{"compound": "In2SiO5", "space_group": "#58", "method": "DFT (r2SCAN)", "In root mean square displacement (1D RMSD) at 298 K [angstrom]": 0.073, "Si root mean square displacement (1D RMSD) at 298 K [angstrom]": 0.066, "O root mean square displacement (1D RMSD) at 298 K [angstrom]": 0.088}
{"compound": "SrMg5Sb4", "space_group": "#164", "method": "r2SCAN+rVV10", "Sr root mean square displacement (1D RMSD) at 298 K [angstrom]": 0.106, "Mg root mean square displacement (1D RMSD) at 298 K [angstrom]": 0.126, "Sb root mean square displacement (1D RMSD) at 298 K [angstrom]": 0.102}
{"compound": "AgRhGeS4", "space_group": "#74", "method": "DFT (r2SCAN)", "Ag root mean square displacement (1D RMSD) at 298 K [angstrom]": 0.107, "Rh root mean square displacement (1D RMSD) at 298 K [angstrom]": 0.065, "Ge root mean square displacement (1D RMSD) at 298 K [angstrom]": 0.083, "S root mean square displacement (1D RMSD) at 298 K [angstrom]": 0.078}
{"compound": "LaYRu4P4", "space_group": "P4/mmm", "method": "DFT (r2SCAN)", "La root mean square displacement (1D RMSD) at 298 K [angstrom]": 0.084, "Y root mean square displacement (1D RMSD) at 298 K [angstrom]": 0.077, "Ru root mean square displacement (1D RMSD) at 298 K [angstrom]": 0.064, "P root mean square displacement (1D RMSD) at 298 K [angstrom]": 0.070}
{"compound": "Ca2LaTaO6", "space_group": "#7", "method": "DFT (r2SCAN)", "Ca root mean square displacement (1D RMSD) at 298 K [angstrom]": 0.085, "La root mean square displacement (1D RMSD) at 298 K [angstrom]": 0.080, "Ta root mean square displacement (1D RMSD) at 298 K [angstrom]": 0.061, "O root mean square displacement (1D RMSD) at 298 K [angstrom]": 0.094}
{"compound": "ZnRhF6", "space_group": "#148", "method": "DFT (r2SCAN)", "Zn root mean square displacement (1D RMSD) at 298 K [angstrom]": 0.099, "Rh root mean square displacement (1D RMSD) at 298 K [angstrom]": 0.081, "F root mean square displacement (1D RMSD) at 298 K [angstrom]": 0.117}
{"compound": "NiTi2O5", "space_group": "Cmcm", "method": "r2SCAN+U", "Ni root mean square displacement (1D RMSD) at 298 K [angstrom]": 0.070, "Ti root mean square displacement (1D RMSD) at 298 K [angstrom]": 0.064, "O root mean square displacement (1D RMSD) at 298 K [angstrom]": 0.079}
{"compound": "Eu4As2O", "space_group": "#139", "method": "r2SCAN+rVV10", "Eu root mean square displacement (1D RMSD) at 298 K [angstrom]": 0.114, "As root mean square displacement (1D RMSD) at 298 K [angstrom]": 0.099, "O root mean square displacement (1D RMSD) at 298 K [angstrom]": 0.130}
{"compound": "Sr4Al6O12Te", "space_group": "I-43m", "method": "DFT (r2SCAN)", "Sr root mean square displacement (1D RMSD) at 298 K [angstrom]": 0.109, "Al root mean square displacement (1D RMSD) at 298 K [angstrom]": 0.074, "O root mean square displacement (1D RMSD) at 298 K [angstrom]": 0.107, "Te root mean square displacement (1D RMSD) at 298 K [angstrom]": 0.148}
{"compound": "BaGa2Te2S2", "space_group": "#66", "method": "r2SCAN+rVV10", "Ba root mean square displacement (1D RMSD) at 298 K [angstrom]": 0.138, "Ga root mean square displacement (1D RMSD) at 298 K [angstrom]": 0.118, "Te root mean square displacement (1D RMSD) at 298 K [angstrom]": 0.122, "S root mean square displacement (1D RMSD) at 298 K [angstrom]": 0.122}
{"compound": "Nb3Au2", "space_group": "I4/mmm", "method": "DFT (r2SCAN)", "Nb root mean square displacement (1D RMSD) at 298 K [angstrom]": 0.064, "Au root mean square displacement (1D RMSD) at 298 K [angstrom]": 0.076}
{"compound": "BaSn2", "space_group": "#164", "method": "DFT (r2SCAN)", "Ba root mean square displacement (1D RMSD) at 298 K [angstrom]": 0.123, "Sn root mean square displacement (1D RMSD) at 298 K [angstrom]": 0.111}
{"compound": "Cs2MnSnTe4", "space_group": "#70", "method": "r2SCAN+rVV10", "Cs root mean square displacement (1D RMSD) at 298 K [angstrom]": 0.194, "Mn root mean square displacement (1D RMSD) at 298 K [angstrom]": 0.169, "Sn root mean square displacement (1D RMSD) at 298 K [angstrom]": 0.149, "Te root mean square displacement (1D RMSD) at 298 K [angstrom]": 0.169}
{"compound": "6H-BaTcO3", "method": "DFT (r2SCAN)", "Ba root mean square displacement (1D RMSD) at 298 K [angstrom]": 0.079, "Tc root mean square displacement (1D RMSD) at 298 K [angstrom]": 0.055, "O root mean square displacement (1D RMSD) at 298 K [angstrom]": 0.082}
{"compound": "Sc2Se3", "space_group": "#12", "method": "DFT (r2SCAN)", "Sc root mean square displacement (1D RMSD) at 298 K [angstrom]": 0.093, "Se root mean square displacement (1D RMSD) at 298 K [angstrom]": 0.088}
{"compound": "Na6MnO4", "space_group": "P63mc", "method": "r2SCAN+U", "Na root mean square displacement (1D RMSD) at 298 K [angstrom]": 0.125, "Mn root mean square displacement (1D RMSD) at 298 K [angstrom]": 0.090, "O root mean square displacement (1D RMSD) at 298 K [angstrom]": 0.111}
{"compound": "SrTi2O5", "space_group": "#63", "method": "DFT (r2SCAN)", "Sr root mean square displacement (1D RMSD) at 298 K [angstrom]": 0.106, "Ti root mean square displacement (1D RMSD) at 298 K [angstrom]": 0.077, "O root mean square displacement (1D RMSD) at 298 K [angstrom]": 0.089}
{"compound": "TbPS", "space_group": "#62", "method": "DFT (r2SCAN)", "Tb root mean square displacement (1D RMSD) at 298 K [angstrom]": 0.073, "P root mean square displacement (1D RMSD) at 298 K [angstrom]": 0.082, "S root mean square displacement (1D RMSD) at 298 K [angstrom]": 0.074}
{"compound": "LaGaTe2", "space_group": "P21/m", "method": "r2SCAN+rVV10", "La root mean square displacement (1D RMSD) at 298 K [angstrom]": 0.092, "Ga root mean square displacement (1D RMSD) at 298 K [angstrom]": 0.155, "Te root mean square displacement (1D RMSD) at 298 K [angstrom]": 0.095}
{"compound": "Cs3BiSe3", "space_group": "#198", "method": "r2SCAN+rVV10", "Cs root mean square displacement (1D RMSD) at 298 K [angstrom]": 0.182, "Bi root mean square displacement (1D RMSD) at 298 K [angstrom]": 0.177, "Se root mean square displacement (1D RMSD) at 298 K [angstrom]": 0.178}
{"compound": "Ba4In6O13", "space_group": "Iba2", "method": "DFT (r2SCAN)", "Ba root mean square displacement (1D RMSD) at 298 K [angstrom]": 0.087, "In root mean square displacement (1D RMSD) at 298 K [angstrom]": 0.075, "O root mean square displacement (1D RMSD) at 298 K [angstrom]": 0.101}
{"compound": "Mg3PtO2(BO3)2", "space_group": "#12", "method": "DFT (r2SCAN)", "Mg root mean square displacement (1D RMSD) at 298 K [angstrom]": 0.072, "Pt root mean square displacement (1D RMSD) at 298 K [angstrom]": 0.049, "B root mean square displacement (1D RMSD) at 298 K [angstrom]": 0.066, "O root mean square displacement (1D RMSD) at 298 K [angstrom]": 0.071}
{"compound": "IrGeP", "space_group": "Pmn21", "method": "DFT (r2SCAN)", "Ir root mean square displacement (1D RMSD) at 298 K [angstrom]": 0.050, "Ge root mean square displacement (1D RMSD) at 298 K [angstrom]": 0.062, "P root mean square displacement (1D RMSD) at 298 K [angstrom]": 0.059}
{"compound": "ordered Ba0.25Sr2.75AlO4F", "space_group": "#89", "method": "DFT (r2SCAN)", "Ba root mean square displacement (1D RMSD) at 298 K [angstrom]": 0.079, "Sr root mean square displacement (1D RMSD) at 298 K [angstrom]": 0.084, "Al root mean square displacement (1D RMSD) at 298 K [angstrom]": 0.066, "O root mean square displacement (1D RMSD) at 298 K [angstrom]": 0.098, "F root mean square displacement (1D RMSD) at 298 K [angstrom]": 0.106}